Simulation summary

[DFT (r2SCAN)] Ga1 Ge2 Mn6 Nb3 (Immm, orthorhombic): mass per unit volume = 7.69 g/cc, energy relative to competing phases = 137 meV per atom, cohesive energy of the solid = 4.27 eV per atom, D(EF) = 0.48 per eV per atom
[r²SCAN+rVV10] Mg1 Ru2 Te5 (Pmn21, orthorhombic): theoretical band gap Eg = 0.84 eV
[DFT (r2SCAN)] monoclinic Ga2S3 (Cc): net magnetization = 0.00 Bohr magnetons per atom
[r²SCAN+rVV10] Bi2 Mn1 S6 Sn1 (C2/m, monoclinic): ΔEf = -0.59 eV per atom